- Al4In2AsPSb4 (space group No. 156): PBE volume 29 Å3/atom
- GaInSSe (space group No. 187): LDA volume 24 Å3/atom
- Al4W (space group No. 87), +2.4% (100) biaxial strain: PBE (remark: doubtful: the cells may differ in a second way, such as a distortion that only some of them made, so their differences needn't come from the stated change) volume 16 Å3/atom
- Be2CdGe2 (space group No. 129): WC density of states within about 0.2 eV of the Fermi energy 0.206 states/eV per atom